DFT results

Crystal & System & Theory & Remark & Passivation reaction energy (negative if exothermic) exchanging atoms with rhombohedral Sb and Si (Fermi level at mid-gap of Si0.75Ge0.25) [eV] \\
\hline
Si dangling bond (backed by three O) with Sb in place of the Si near the interface of SiO2 on Si0.75Ge0.25(001) strained to Si & 3.6 Å into the a-SiO$_2$ from interface 2 & HISS & one site in one model; not checked against measurements & 1.64 \\